Calculated properties

r2SCAN+rVV10 predicts that the reaction O-BiCl2* + Sb(SiMe3)3 → O-BiCl(Sb(SiMe3)2)* + SiMe3Cl (ligand swap with a co-reactant; following O-H* + BiCl3 → O-BiCl2* + HCl; the grafted Bi is bonded to one O of the surface) on α-cristobalite SiO2(101) with 4.9 single Si-OH groups per nm² (A = 1.63 nm² per surface cell) has a d(Bi–Sb) at the TS (bond formed) of 2.91 Å, a d(Si–Cl) at the TS (bond formed) of 2.47 Å, a d(Sb–Si) at the TS (bond cleaved) of 3.01 Å, a d(Bi–Cl) at the TS (bond cleaved) of 3.01 Å and a lower bound on ν_imag at the transition state of 109 1/cm.